DFT results

With r2SCAN with HSE06's shift, we obtain for a-S-Sb-Ge (33 at.% Sb and 17 at.% Ge, balance S) (remark: a learned potential made the glass; this method failed a lab check: Tauc gap, between like materials) a computed Tauc gap of 0.973 eV.